Computed values

IrO2/o-Hf0.5Zr0.5O2/IrO2 stack in short circuit ((001)-oriented Pca2_1 film, O-terminated (100) electrodes), 8 cation planes thick, ordered alloy, rutile IrO2 strained to fit the film, abrupt single-domain model, polarization counted from cubic fluorite, with 1/2 N added for each outermost cation at its top interface, polarized toward the top interface, at the interface that the polarization points toward by r²SCAN+rVV10 (remark: not checked against measurements; the film reconstructed here) => height of the film's outermost O atom relative to its last cation plane 1.17 Å
polar orthorhombic Hf0.5Zr0.5O2(111) thin film (space group Pca2_1) with iridium (111) top and bottom electrodes shorted together, 6 cation planes thick, ordered alloy, fcc Ir strained to fit the film, abrupt single-domain model, polarization counted from cubic fluorite, with 1/2 O removed and 1/2 N added for each outermost cation at its top interface, polarized away from the top interface, at the interface that the polarization points away from by r²SCAN+rVV10 (remark: not checked against measurements) => height of the film's outermost O atom relative to its last cation plane 0.66 Å